DFT results

- Zr3O2 (R-3c): r2SCAN ρ 7.06 g/cm3, energy relative to competing phases 64 meV per atom, energy of cohesion 6.84 eV atom⁻¹, total density of states (TDOS) at EF 0.16 per eV per atom
- ordered ZrSn0.25Si0.75 (P2_1/m): r2SCAN ρ 6.20 g/cm3, energy relative to competing phases 81 meV per atom, energy of cohesion 5.82 eV atom⁻¹, total density of states (TDOS) at EF 0.24 per eV per atom
- Au2Pd3Ba (P6/mmm): r2SCAN ρ 11.37 g/cm3, energy relative to competing phases -10 meV per atom, total density of states (TDOS) at EF 0.48 per eV per atom
- Zn2SnO4 (dizinc stannate) (R-3): r2SCAN ρ 5.75 g/cm3, energy relative to competing phases 125 meV per atom, energy of cohesion 4.12 eV atom⁻¹; vs experimental value: Zn2SnO4 (spinel, Fd-3m): density = 6.393 g/cm³ (X-ray density)
- InAg3Ba2 (Cm): r2SCAN ρ 6.75 g/cm3, energy relative to competing phases 52 meV per atom, energy of cohesion 2.84 eV atom⁻¹, total density of states (TDOS) at EF 0.48 per eV per atom
- γ-lithium beryllium silicate: r2SCAN ρ 2.65 g/cm3, energy relative to competing phases 7 meV per atom, energy of cohesion 5.70 eV atom⁻¹; vs experimental value: Li2BeSiO4 (liberite, Pc): density = 2.688 g/cm³
- GaZnCuSe3 (Cm): r2SCAN ρ 5.44 g/cm3, energy relative to competing phases 15 meV per atom, energy of cohesion 3.28 eV atom⁻¹
- Co3NiAgO8 (C2/m): r²SCAN+U ρ 5.25 g/cm3, energy relative to competing phases 108 meV per atom
- PbIn4Sr3 (Cmcm): r2SCAN ρ 6.10 g/cm3, energy relative to competing phases 14 meV per atom, energy of cohesion 2.86 eV atom⁻¹, total density of states (TDOS) at EF 0.19 per eV per atom
- MgSnO3 (magnesium metastannate) (Pbca): r2SCAN ρ 4.92 g/cm3, energy relative to competing phases 203 meV per atom, energy of cohesion 4.81 eV atom⁻¹
- SnGe2Si (I-42d): r2SCAN ρ 4.92 g/cm3, energy relative to competing phases 38 meV per atom, energy of cohesion 3.88 eV atom⁻¹
- Cu2Sr4O7 (Cmmm): r²SCAN+rVV10 ρ 4.64 g/cm3, energy relative to competing phases 145 meV per atom, energy of cohesion 4.88 eV atom⁻¹
- Ba5V3O13 (P63/m): r2SCAN ρ 4.62 g/cm3, energy relative to competing phases 46 meV per atom, energy of cohesion 5.94 eV atom⁻¹
- ZrTa2C3 (P-3m1): r2SCAN ρ 11.59 g/cm3, energy relative to competing phases -1 meV per atom, energy of cohesion 8.24 eV atom⁻¹, total density of states (TDOS) at EF 0.26 per eV per atom
- Cu6GdLiO8 (P2/m): r²SCAN+U ρ 6.67 g/cm3, energy relative to competing phases 54 meV per atom
- Sc11Os4 (Fm-3m): r2SCAN ρ 7.04 g/cm3, energy relative to competing phases -36 meV per atom, energy of cohesion 5.51 eV atom⁻¹, total density of states (TDOS) at EF 0.47 per eV per atom
- AlScMgO4 (P2_1/m): r²SCAN+rVV10 ρ 3.54 g/cm3, energy relative to competing phases 36 meV per atom, energy of cohesion 6.47 eV atom⁻¹
- MoCaN3 (C2/m): r2SCAN ρ 4.24 g/cm3, energy relative to competing phases 117 meV per atom, energy of cohesion 5.17 eV atom⁻¹
- Ba2TeF2 (I4/mmm): r2SCAN ρ 5.43 g/cm3, energy relative to competing phases -5 meV per atom, energy of cohesion 4.98 eV atom⁻¹
- AgCuHgSnTe4 (I-4): r²SCAN+rVV10 ρ 6.61 g/cm3, energy relative to competing phases 10 meV per atom, energy of cohesion 2.85 eV atom⁻¹
- In3Np (Pm-3m): r2SCAN ρ 9.68 g/cm3, energy relative to competing phases -64 meV per atom
- Ge5Te6 (C2/c): r2SCAN ρ 5.34 g/cm3, energy relative to competing phases 53 meV per atom, energy of cohesion 3.01 eV atom⁻¹
- WHo6O12 (R-3): r2SCAN ρ 9.00 g/cm3, energy relative to competing phases -16 meV per atom
- RhMnSi (Pnma): r2SCAN ρ 7.40 g/cm3, energy relative to competing phases -86 meV per atom, energy of cohesion 5.17 eV atom⁻¹, total density of states (TDOS) at EF 0.26 per eV per atom